DFT results

MoIr8 intermetallic, film with its surfaces parallel to the (100) planes, around 8 Å thick, {110} surface in the parent cubic setting
functional: hybrid DFT (HSE06)
near-Fermi-level density of states (DOS, window half-width ≈ 0.2 eV): 0.721 states/eV per atom

SrSn2Te3 (Pmc21), (110) surface, 12.1 Å film
functional: hybrid DFT (HSE06)
surface energy σ: 0.26 J/m²